We ran r²SCAN on Cd5Ag [P-6m2] (on the lattice of Au5Ag) and found that its phonon contribution to the basal-plane electrical resistivity at 300 K is 4.467 μΩ·cm, its phonon-limited electrical resistivity ρc at 300 K is 4.104 μΩ·cm, its λe-ph is 0.211 and its electron mean free path at 300 K is 29.43 nm.
When BaSrCa2Sb2O [I4mm] (-1.2% biaxial strain in the (001) plane) is calculated with SevenNet-0 (machine-learned potential) (remark: without LO-TO splitting), the highest phonon wavenumber at q = 0 (without LO–TO splitting) is 239 cm^-1.
When Ba2CaSnSe3S [Pm] is calculated with PET-MAD-S 1.6 (machine-learned potential), the formation energy per atom is -1.9 eV atom⁻¹.
When InAl7N5AsP2 [Pm] (+1% uniaxial strain along [010]) is calculated with GGA-PBEsol, the volume per atom is 14 Å³/atom.